Formula & Space group & Case & Theory & Remark & Highest zone-center phonon frequency [cm-1] \\
\hline
KBrCl2 & R-3m & - & GGA-PBEsol & without LO-TO splitting & 276 \\
AlPS4 & I-4 & - & LDA & without LO-TO splitting & 544 \\
HfNb2TaC4 & P2/m & - & GGA-PBEsol & without LO-TO splitting & 699 \\
In2GdRbI6 & R3 & - & MACE-MPA-0 (machine-learned potential) & without LO-TO splitting & 116 \\
RbCa2Cl5 & Immm & - & LDA & without LO-TO splitting & 283 \\
Rb2AgInF6 & Fm-3m & - & PET-OMAD-S (machine-learned potential) & without LO-TO splitting & 488 \\
Sn4CuNi & P4/mmm & +1.2% shear strain between [110] and [001] & SevenNet-0 (machine-learned potential) & without LO-TO splitting & 134 \\
LuHfSbO6 & P312 & on the lattice of LaHfSbO6 & GGA-PBEsol & without LO-TO splitting & 594 \\
In3SbS3 & Cm & - & PET-OMAD-S (machine-learned potential) & without LO-TO splitting & 334 \\
Li5YF8 & I-4m2 & on the lattice of LaLi5F8 & r²SCAN & without LO-TO splitting & 504 \\
Ag2Sr2PAs & P-6m2 & at 2 GPa & r²SCAN & without LO-TO splitting & 231 \\
Al2ScN3 & I-4m2 & at 5 GPa & GGA-PBEsol & without LO-TO splitting & 766 \\
AlGa3P3Sb & R3m & on the lattice of Ga3AlP3As & r²SCAN & without LO-TO splitting & 490 \\
NaGaO2 (sodium gallate) & R-3m & +1% biaxial strain in the (0001) plane & HSE06 & without LO-TO splitting & 576 \\
In2BN2As & P3m1 & - & r²SCAN & without LO-TO splitting & 1142 \\
Sn2Sc6N & Fm-3m & - & PET-OMAD-S (machine-learned potential) & without LO-TO splitting & 455 \\